Compound  Space group  Case  Theory  Electron effective mass m* [m₀]
rhombohedral BaGa₂GeO₆  #146  R3 order with 33% unlike pairs  r2SCAN meta-GGA  0.44